Computed values

- alpha-germanium monoselenide, interstitial titanium atom (Ti_i): HSE06 (remark: this charge state isn't settled) distance from the Ti atom to its nearest neighbour, Se (charge +3) 2.53 Å, distance from the Ti atom to its nearest neighbour, Se (charge +2) 2.46 Å, distance from the Ti atom to its nearest neighbour, Ge (charge 0) 2.59 Å
- ordered Mg0.125Zn0.875Se [F-43m], titanium dopant on a magnesium site (TiMg), chemically ordered alloy: r²SCAN distance from the Ti atom to its nearest neighbour, Se (charge +2) 2.43 Å, displacement of the Ti atom from the lattice site (charge +2) 0.02 Å, distance from the Ti atom to its nearest neighbour, Se (charge +1) 2.51 Å, displacement of the Ti atom from the lattice site (charge +1) 0.03 Å, distance from the Ti atom to its nearest neighbour, Se (charge 0) 2.55 Å, displacement of the Ti atom from the lattice site (charge 0) 0.01 Å